Calculated properties

Formula & Theory & Smallest bond length between C of the adsorbate and Ir of the surface [Å] & Smallest bond length between O of the adsorbate and Ir of the surface [Å] & Longest C-C bond length in the adsorbate [Å] & d_C–O of the adsorbed species [Å] \\
\hline
adsorbed CH3CH2C(O)CHCCC on Ir(211) & rev-vdW-DF2 & 1.96 & 2.02 & 1.54 & 1.29 \\